[r2SCAN] Zn4Mg4La3 (Immm, orthorhombic), (1 0 0) surface, Zn4Mg4La3-terminated, with Zn4Mg4La3 beneath: outer atoms move out from slab middle (Mg) = -0.08 Å, outer atoms move out from slab middle (Zn) = -0.16 Å
[r2SCAN] K2OHBr (P2_1/m, monoclinic), (0 1 2) surface, KHBr-terminated, with O beneath: outer atoms move out from slab middle (Br) = 0.03 Å, outer atoms move out from slab middle (H) = 0.01 Å, outer atoms move out from slab middle (K) = -0.08 Å
[r2SCAN] NbBaO3 (P6_3/mmc, hexagonal), (10-10) surface, terminated by a half layer of Ba2O2, with 2 O beneath (remark: The ionisation energy lies outside the usual range, so it may be wrong): outer atoms move out from slab middle (Ba) = -0.24 Å, outer atoms move out from slab middle (O) = -0.21 Å
[r2SCAN] Sc3SiS2 (Immm, orthorhombic), (0 1 1) surface, terminated by a half layer of Sc, with S, Sc and Si beneath: outer atoms move out from slab middle (Sc) = -0.35 Å